First-principles data

Formula, Symmetry, Case, experimental value, Functional, Result
Tl4PbTe3, I4cm, without spin polarization, "Tl4PbTe3 (tetragonal, I4/mcm): density = 9.07 g/cm³ (experimental density)", r2SCAN+rVV10, density 9.03 g/cm³; cohesive energy 2.90 eV/atom
Hf2ZrN4, Fd-3m, -, -, "the study of doping limits (r2SCAN, against HSE06's band edges)", p-type doping limit above the valence-band top 0.67 eV; n-type doping limit below the conduction-band bottom -0.94 eV
Co3Ga2Ge2, Immm, -, -, r2SCAN+rVV10, bulk modulus 159 GPa
YBiTe3, R3m, "neutral missing bismuth atom, Bi-rich regime", -, r2SCAN+rVV10, formation energy 2.35 eV
SrMg8Hg3S12, P1, -, -, r2SCANh, computed band gap 2.92 eV
Zr2BN, Cmcm, -, -, r²SCAN, shear modulus 130 GPa; Young's modulus 324 GPa
V5GeSi2, I4/mcm, -, -, r²SCAN, mean energy of a set of vacancies 1.90 eV
Ag3Hg2In3Te8, P-4, -, -, HSE, computed least direct gap 0.52 eV